Compound; Space group; Method; Remark; Result
ordered Ge1.5Si1.5C; Pmm2; GFN1-xTB (tight binding); -; atomic volume 17.1 Å³/atom
PbSrPBr; R3m; PET-OMat-S (machine-learned potential); without LO-TO splitting; maximum zone-center phonon frequency (no LO-TO splitting) 250 1/cm